Computed values

Mg4VO5 [C2/m, no. 12] by r²SCAN+rVV10 → enthalpy of formation -2.9 eV/atom
ScZr6N8 [Fm-3m] by r²SCAN → enthalpy of formation -1.9 eV/atom